Simulation summary

## molybdenum in No. 229, Si_Mo at the 1/2⟨111⟩ edge dislocation, dislocation with b = 1/2⟨111⟩ lying along ⟨112⟩ in the (110) slip plane, defect–image distance 7.7 Å along the line
PBEsol results
d$_{NN}$(Si) at the dislocation core: 2.44 Å
Löwdin charge on Si at the dislocation core: -0.32 e
core-centre distance of the minimum-energy site: 0.7 Å
excess Voronoi cell volume at its preferred segregation site in the solute-free core: -3.3 %

## free-standing Hf$_{0.5}$Zr$_{0.5}$O$_{2}$ slab (parent phase: monoclinic P21/c, orientation: ($\bar{1}$01), cation layers: 8), Hf planes alternating with Zr planes, HF coverage: 3 per 35 Å² cell on each face
r2SCAN+rVV10 results
remark: not checked against measurements; sensitive to the arrangement of H
magnitude of the vacuum-level step across the film: 0.00 eV
Δ(E$_{vac}$ − E$_{VBM}$) relative to the bare film (bulk VBM, mean of the two faces): 1.36 eV

## SiC in P63mc, Pb on Si's site at the double Shockley stacking fault (6,2) on (0001), 4H polytype, Zhdanov numbers counted towards the Si face, charge 0
PBEsol on rescaled r2SCAN geometries (VASP) results
remark: not checked against measurements
segregation energy E$_{seg}$ from a hexagonal site in the bulk to the site nearest the stacking-fault plane (negative values indicate attraction): 0.038 eV
segregation energy at the most stable site near the fault (relative to the bulk hexagonal site, negative if bound): 0.037 eV

## diamond cubic elemental silicon in No. 227, $\mathrm{In_{Si}}$–$\mathrm{Fe_{i}}$ center, charge 0, spin 3/2, about C2v symmetry, nucleus: Si with 4 Si at 2.35 to 2.36 Å, 4.57 Å from the atom with the most spin, mean of 2 alike
r2SCAN on HSE06 geometries results
Voronoi atomic spin population ρ: 0.005 electrons

## amorphous HfO$_{2}$ with a surface OH density of 6.7 nm⁻², surface O atom (bonded to Hf, and to W of the adsorbate; 0.9 Å below the adsorbate-free surface's top heavy atom) beside intact adsorbed WF6, surface coverage 0.84 nm⁻²
r2SCAN+rVV10 results
remark: one small patch, and a learned potential made the glass; partly dissociated, with a bond stretched by over 18%; a bond of the surface opens
bond distance R(O–Hf): 2.26 Å
r(O_surf–W_ads): 1.76 Å

## vacant O site in amorphous In–Zn oxide (In:Zn = 1:5), realization no. 2 of the 150-atom cell
HSE06 (relaxed in HSE06) + transition-state theory with r2SCAN prefactors results
remark: a learned potential made the glass; not checked against measurements; a lower path may be missing
log D (base 10, D in cm²/s) for the +2 charge state at 100 °C: -24.2
log D (base 10, D in cm²/s) for the +2 charge state at 200 °C: -19.1
log D (base 10, D in cm²/s) for the +2 charge state at 300 °C: -15.9
log D (base 10, D in cm²/s) for the +2 charge state at 400 °C: -13.6

## gaseous TiF3(NH3), name: amminetrifluorotitanium
ωB97M-V without VV10//ωB97X-D3(BJ) results
μ: 5.06 D

## gas-phase reaction CoCp(CO) + C6H5OH → CoH(OC6H5)Cp(CO), second reactant: a molecular model of a phenolic hydroxyl; surface modeled: an oxidised carbon mask, or a resist
ωB97M-V//ωB97X-D3(BJ) results
remark: not checked against measurements
enthalpy of reaction at 298 K: 25.2 kJ/mol
free enthalpy of reaction Δ$_{r}$G at 100 °C and 1 bar: 100.0 kJ/mol
free enthalpy of reaction Δ$_{r}$G at 200 °C and 1 bar: 121.0 kJ/mol
free enthalpy of reaction Δ$_{r}$G at 300 °C and 1 bar: 142.0 kJ/mol
free enthalpy of reaction Δ$_{r}$G at 400 °C and 1 bar: 162.9 kJ/mol